We ran DFT (r2SCAN) on monoclinic YGa3Ge (No. 12) and found that its mean atomic volume is 19.6 Å³/atom.